Ra2SnO4 (I4/mmm, #139) by HSE06 => heat of formation -2.27 eV atom⁻¹
Rb2MnPdF6 (Fm-3m) by r2SCAN => heat of formation -2.60 eV atom⁻¹
DyBS3 (R-3, #148) by r2SCAN+rVV10 => heat of formation -1.29 eV atom⁻¹
Mn3SbO6 (P1) by r2SCAN+rVV10 => heat of formation -1.92 eV atom⁻¹
CsSr2Cl5 (I-4m2) by r2SCAN+rVV10 => heat of formation -2.60 eV atom⁻¹
Ni7As (Fm-3m) by PBE => heat of formation -0.07 eV atom⁻¹
potassium metaborate (R-3c, #167) by r2SCAN => heat of formation -2.47 eV atom⁻¹ [measured: formation enthalpy = -982 kJ/mol, or -2.54 eV/atom (trigonal)]
ScIrZn2 (Fm-3m) by PBE => heat of formation -0.47 eV atom⁻¹